DFT results

r²SCAN gives YCuSSe (Cmm2) a hole effective mass (harmonic mean over directions) of 1.010 m_0.
DFT-LDA predicts that NaLi2AcP2 (P-3m1) has a hole effective mass (harmonic mean over directions) of 0.426 m_0, a G_VRH of 44.80 GPa, a Young's modulus (Voigt–Reuss–Hill average) of 106.6 GPa, a C11 of 119.6 GPa and a C12 of 27.23 GPa.
mTASK gives ordered Sc0.4In0.2Al0.4N (C2/m) a hole effective mass (harmonic mean over directions) of 0.583 m_0.
GGA-PBEsol predicts that Fr2LuAgI6 (Fm-3m) has a hole effective mass (harmonic mean over directions) of 0.477 m_0, a G_VRH of 8.79 GPa, a Young's modulus (Voigt–Reuss–Hill average) of 23.37 GPa, a C11 of 35.27 GPa, a C12 of 16.59 GPa and a C44 of 8.44 GPa.
vdW-DF2 predicts that ordered Al0.25Ga0.75OF (P-6m2) has a hole effective mass (harmonic mean over directions) of 2.628 m_0, a G_VRH of 60.81 GPa, a Young's modulus (Voigt–Reuss–Hill average) of 159.4 GPa, a C11 of 237.7 GPa, a C12 of 146.4 GPa and a C13 of 34.04 GPa.
r²SCAN+D3(BJ) predicts that YHSe2 (P21/m) has a hole effective mass (harmonic mean over directions) of 0.621 m_0.
DFT-LDA gives ordered ZnGe0.5Si0.5P2 (I-4) a hole effective mass (harmonic mean over directions) of 0.268 m_0, a G_VRH of 57.28 GPa, a Young's modulus (Voigt–Reuss–Hill average) of 142.6 GPa, a C11 of 146.8 GPa, a C12 of 65.01 GPa and a C13 of 67.46 GPa.
HSE predicts that Ag2POF5 (Imm2) (remark: doubtful) has a hole effective mass (harmonic mean over directions) of 8.591 m_0.
WC predicts that Ga4Se3STe2 (Cm) has a hole effective mass (harmonic mean over directions) of 0.429 m_0.
vdW-DF3-opt2 predicts that MgSnGe2O6 (R3) has a hole effective mass (harmonic mean over directions) of 0.675 m_0.
r²SCAN predicts that Sc3Al3P2O6 (C2/m) has a hole effective mass (harmonic mean over directions) of 0.569 m_0 and a max. Γ phonon freq. (computed cell) of 645.7 cm^-1.
rVV10 predicts that Tl2ZrBr6 (R-3) has a hole effective mass (harmonic mean over directions) of 1.303 m_0.
GGA-PBEsol predicts that Rb2KTlI4 (P2/m) (remark: doubtful) has a hole effective mass (harmonic mean over directions) of 1.559 m_0.
GGA-PBEsol gives RbKTl2BrCl3 (Pm) (remark: doubtful) a hole effective mass (harmonic mean over directions) of 1.629 m_0.
EV93 predicts that SrZnTeO5 (C2/c) has a hole effective mass (harmonic mean over directions) of 2.001 m_0.
GGA-PBEsol predicts that ordered SrS0.25Se0.75 (Pmmm) has a hole effective mass (harmonic mean over directions) of 0.426 m_0, a G_VRH of 30.46 GPa, a Young's modulus (Voigt–Reuss–Hill average) of 75.19 GPa, a max. Γ phonon freq. (computed cell) of 205.3 cm^-1, a VRH Poisson's ratio of 0.234 and a polycrystalline longitudinal sound velocity of 4.446 km s⁻¹.